Computed values

## SrMg₅Sn₂ intermetallic in Immm
r²SCAN results
states at Fermi level with spin-orbit coupling: 0.28 per eV per atom

## Sr₂NiPt₃Sn₄ intermetallic in P-4m2
r²SCAN results
states at Fermi level with spin-orbit coupling: 0.46 per eV per atom

## BaPd₂SnAs (barium palladium tin arsenide) in P4/nmm
r²SCAN results
states at Fermi level with spin-orbit coupling: 0.51 per eV per atom

## BaPt₄In₆ intermetallic in I-42m
r²SCAN results
states at Fermi level with spin-orbit coupling: 0.36 per eV per atom

## Ba₄LaPt₃O₁₂ (barium lanthanum platinum oxide) in C2/m
r²SCAN results
states at Fermi level with spin-orbit coupling: 0.36 per eV per atom

## RhIrAs₆ (rhodium iridium arsenide) in C2/m
r²SCAN results
states at Fermi level with spin-orbit coupling: 0.001 per eV per atom

## ScHfAg₄ intermetallic in P4/mmm
r²SCAN results
states at Fermi level with spin-orbit coupling: 0.28 per eV per atom

## Pd₂AuIn intermetallic in Fm-3m
r²SCAN results
states at Fermi level with spin-orbit coupling: 0.36 per eV per atom